First-principles data

| Crystal | Space group | Theory | Result |
|---|---|---|---|
| MoPdZr₂ | P4/mmm | r²SCAN | lowest optical phonon frequency at Γ (imaginary shown as negative) 90.85 cm-1 |
| LiS₃Ta | R3c | HSE06 | calculated lowest direct band-gap energy E_dir 1.656 eV |